DFT results

Si$_3$N$_4$ on (001)-oriented Si, N atom (bonded to 1 H at 1.02 Å and 2 Si at 1.77 to 1.79 Å; bonded to the added H; 0.4 Å into the Si from the interface) at interstitial H (charge +1; 0.4 Å into the amorphous Si3N4 from the interface) in a stack by PBEsol ΔSCF on HSE06 geometries (remark: atoms' shifts narrowly missed their lab check; one small model of the interface; a bond of the stack has broken; includes this model's interface dipole) → N 1s core-level shift with respect to the mean binding energy in the interior of a-Si$_3$N$_4$ without the defect 0.62 eV, nitrogen 1s chemical shift excluding final-state screening, referred to the average photoemission line inside the amorphous Si$_3$N$_4$ film without the defect 0.95 eV, final-state relaxation component of the nitrogen 1s photoemission shift from the average line inside the amorphous Si$_3$N$_4$ before the defect is introduced -0.33 eV
homogeneous gas reaction Si(CH$_3$)$_4$ + GeH$_2$ → CH$_3$GeH$_2$Si(CH$_3$)$_2$CH$_3$ (bond insertion) by ωB97X-D3(BJ) → activation entropy at 298 K and 1 bar relative to the separated reactants on the singlet surface -156.4 J/(mol K), ΔE$_{ZPE}$ (singlet TS minus separated reactants) 12.7 kJ mol⁻¹
diffusion of the interstitial O along the metastable form of the Σ5 (310)[001] symmetric tilt grain boundary in θ-CuAl2 by DFT (PBEsol) (remark: not checked against measurements; metastable, as the host can rebuild around the defect) → E$_{segr}$ vs the same defect in bulk CuAl$_2$ (<0 = bound) -0.26 eV
bare GaAs(110), Al atom (in C2H6Al; bonded to 2 C, and to 2 As of the surface) of the adsorbed product of the step AlMe3 → AlMe2* + Me*, coverage 0.74 per nm² by HSE06 ΔSCF on r2SCAN+rVV10 geometries (remark: not checked against measurements; the product may have lower forms) → binding-energy shift ΔE$_B$ of the Al 2p3/2 level relative to Al with 3 C neighbors in gaseous Me3Al -1.34 eV